DFT results

With DFT-r2SCAN, we obtain for CuAu5 (space group Amm2) an interband ε2 (0.5 eV) of 42, an interband ε2 (0.75 eV) of 11, an interband ε2 (1 eV) of 4.5, an interband ε2 (1.25 eV) of 3.5, an interband ε2 (1.5 eV) of 2.7 and an interband ε2 (2 eV) of 7.0.
Calculations on Au8Ag6Pt (space group R-3) with DFT-r2SCAN yield an interband ε2 (3 eV) of 8.1 and an interband ε2 (5 eV) of 3.8.
Calculations on SnNb2Ta (space group Ama2) with DFT-r2SCAN yield an interband ε2 (3 eV) of 20 and an interband ε2 (5 eV) of 9.8.
With DFT-r2SCAN, we obtain for Ni2RuSe4 (space group P-1) an interband ε2 (3 eV) of 12 and an interband ε2 (5 eV) of 5.9.